AgBSe2 (I-42d, #122), (110) surface, thickness t = 8.0 Å by vdW-DF-C09 → conduction band minimum below the vacuum level 3.64 eV
Cs3TaO4 (I-42m, #121) by MACE-MPA-0 (machine-learned potential) → bulk modulus 25 GPa
Ti3Ta2NbRu6 (I4mm, #107), Ta_{Ti}× (site 2 of 3), relative to the pure elements, supercell of 24 atoms by r2SCAN+SOC (remark: doubtful: it includes the strain energy of another functional's geometry) → E_form 1.16 eV
MnCr2TiSe6 (R3, #146), Zn_{Cr} (site 1 of 2), 1 out of 6 by SCAN+rVV10 → net spin magnetisation per cell 1 μB, highest spin magnetic moment among all atomic sites 4.170 μB
Fe3Pd5 (P4/mmm) by GGA-PBEsol → DOS near EF (about ±0.4 eV) 0.788 states/eV per atom, spin polarization ratio near the Fermi energy -49.82 %, highest spin magnetic moment among all atomic sites 3.063 μB
YScAlN3 (Cm, #8) by DD-r2SCANH → computed VBM–CBM gap 1.91 eV
Ir6Zn5Ge (Cmmm, #65), Ge_{Zn}× (site 3 of 3), relative to the pure elements, supercell of 36 atoms by HSE06 hybrid DFT (remark: doubtful: it includes the strain energy of another functional's geometry) → E_form -0.94 eV
La4Cs4Se3STe4 (R3m) by r2SCAN+D4 → cell volume per atom 39.1 Å^3/atom
Cr2MoVO6 (R3), Sb substituting for Cr (site 2 of 2), 1 in 8 by r2SCAN meta-GGA (remark: doubtful: it includes the strain energy of another functional's geometry) → ΔE_sub 4.34 eV
ZrNbCAs (P-3m1, #164), (11-20) surface, thickness t = 6.7 Å by optB88-vdW (remark: doubtful: the differences between the cells may be largely numerical noise or rounding) → E_vac − EF 4.18 eV
Ti4NiCu (P4/mmm, #123) by r2SCAN meta-GGA → cell parameter a 2.958 Å, unit-cell edge length c 10.17 Å, ρ_calc 5.856 g/cm³, mean nearest-neighbour distance 2.645 Å, average distance from Cu to its 12 nearest neighbors 2.780 Å
yttrium orthoscandate (R-3, #148), Sc_{i}×, relative to the pure elements, supercell of 40 atoms by r2SCAN+rVV10 (remark: doubtful: it includes the strain energy of another functional's geometry) → E_form 2.29 eV